According to LDA, TaMo2CN2 in P3m1, No. 156 has a calculated energy band gap of 0.00 eV.